Simulation summary

Crystal  Space group  System  Theory  Remark  Result
monoclinic Ge1 Ir1 La2  P2₁/m  -  SevenNet-0 (machine-learned potential)  doubtful: it relaxed to a cell whose proportions differ from the given one's by over 8%  formation energy from the elements -0.83 eV per atom
monoclinic C₂₀H₈S₂  P2₁/c  at 4 GPa  HSE06+D3  -  calculated lowest direct bandgap 2.572 eV
monoclinic Hf2 Re1 S3 Se3  Cm  +0.5% biaxial strain in the (001) plane  HSE06+D3(BJ)  -  calculated E_gap 0.00 eV
hexagonal Bi2 Hf6 Zn1  P6̄2m  -  SOGGA11  -  formation energy from the elements -0.31 eV per atom
monoclinic Br2 Ca1 H4 O2  C2/m  -  MACE-MPA-0 (machine-learned potential)  -  G_H 4.81 GPa; VRH Young's modulus 13.35 GPa; Poisson's ratio ν_H in the Hill approximation 0.389; polycrystalline longitudinal sound velocity 3.412 km s⁻¹; shear sound speed (polycrystalline) 1.456 km s⁻¹; θ_D from elastic constants 183.0 K
monoclinic C7 Si5  Pm  -  r²SCAN  -  C-site bond length averaged over the 4 nearest neighbours 1.693 Å
Sn2VS4Te2  Cm  -  MS1  doubtful: it includes the strain energy of another functional's geometry  formation energy from the elements -0.34 eV per atom
BaCdAsF  P4/nmm  +0.75% uniaxial strain along [001]  PBEsol  without LO-TO splitting  highest Γ-point phonon frequency 252 cm⁻¹